crystal, case, theory, remark, activation barrier from the separately adsorbed reactants [eV]
reaction Ir(acac)(CO)2* + O* → Ir(CO)2* + CH3C(O)2CHC(CH3)O* on Ir(111) precovered with 5.0 O per nm², "1.61 nm² cell, acac: acetylacetonate", optB88-vdW//rev-vdW-DF2, "the same calculation in rev-vdW-DF2 missed its lab check on clean surfaces' barriers; the barrier may be too high, as the path starts above the reactants' lowest state; only an estimate, as no saddle converged", 1.89
the reaction Rh(acac)(cod)* + O* → Rh(cod)* + CH3C(O)2CHC(CH3)O* on Rh(111) precovered with 5.1 O per nm², "1.57 nm² cell, acac: acetylacetonate, cod: 1,5-cyclooctadiene", optB88-vdW//rev-vdW-DF2, "the same calculation in rev-vdW-DF2 missed its lab check on clean surfaces' barriers; the barrier may be far too high, as the path may not begin at the reactant's lowest pose; the barrier may be too low, as DFT didn't follow the whole path; DFT didn't follow the whole path", 1.57
elementary step MoF₅* + Zn* ⟶ MoF₄* + ZnF* on Zn-precovered Mo(110) at 14.3 Zn per nm², 1.12 nm² cell, rev-vdW-DF2, "this method missed its lab check on clean surfaces' barriers; the saddle has no imaginary mode on a rigid slab; the barrier may be too low, as DFT didn't follow the whole path; a lower minimum lies just before the saddle; DFT didn't follow the whole path; the top lies below the separated reactants or products", -0.05